Simulation summary

With DFT-r2SCAN, we obtain for Na2TiO3 (C2/c) (remark: without LO-TO splitting) a highest zone-center phonon frequency of 797 cm⁻¹.
With DFT-r2SCAN, we obtain for Rb2Bi2(SeO3)3F2 (Cm, monoclinic) (remark: without LO-TO splitting) a highest zone-center phonon frequency of 816 cm⁻¹.
With DFT-r2SCAN, we obtain for Ag5AuF8 (I-4) (remark: without LO-TO splitting) a highest zone-center phonon frequency of 529 cm⁻¹.
Calculations on LiBa4CuO4(CO3)2 (I-42m, tetragonal) with DFT-r2SCAN (remark: without LO-TO splitting) yield a highest zone-center phonon frequency of 1457 cm⁻¹.
With DFT-r2SCAN, we obtain for cristobalite-type boron arsenate (remark: without LO-TO splitting) a highest zone-center phonon frequency of 980 cm⁻¹.
With DFT-r2SCAN, we obtain for K2Na(NH2)3 (P42/m, tetragonal) (remark: without LO-TO splitting) a highest zone-center phonon frequency of 3456 cm⁻¹.
Calculations on TiMnRuSb (F-43m, cubic) with DFT-r2SCAN (remark: without LO-TO splitting) yield a highest zone-center phonon frequency of 262 cm⁻¹.
Calculations on Cr3W(PO4)6 (P1) with r2SCAN+U (remark: without LO-TO splitting) yield a highest zone-center phonon frequency of 1183 cm⁻¹.
With DFT-r2SCAN, we obtain for AlCrSe3 (Pnma, orthorhombic) (remark: without LO-TO splitting) a highest zone-center phonon frequency of 409 cm⁻¹.
Calculations on Ba2ZrO4 (Pbam, orthorhombic) with DFT-r2SCAN (remark: has imaginary modes; without LO-TO splitting) yield a highest zone-center phonon frequency of 612 cm⁻¹.
With r2SCAN+rVV10, we obtain for BaGeSe3 (Cmce, orthorhombic) (remark: without LO-TO splitting) a highest zone-center phonon frequency of 314 cm⁻¹.
Calculations on Al6Ge5 (R-3c, rhombohedral) with DFT-r2SCAN (remark: without LO-TO splitting) yield a highest zone-center phonon frequency of 345 cm⁻¹.
With DFT-r2SCAN, we obtain for BaSr2Ca2F10 (I4/mmm) (remark: without LO-TO splitting) a highest zone-center phonon frequency of 407 cm⁻¹.
Calculations on MgIn2GeO6 (R3, rhombohedral) with DFT-r2SCAN (remark: without LO-TO splitting) yield a highest zone-center phonon frequency of 666 cm⁻¹.
With DFT-r2SCAN, we obtain for LaY15O24 (C2, monoclinic) (remark: without LO-TO splitting) a highest zone-center phonon frequency of 588 cm⁻¹.
With r2SCAN+U+rVV10, we obtain for C2H6NiO6 (P21/c) (remark: without LO-TO splitting) a highest zone-center phonon frequency of 3472 cm⁻¹.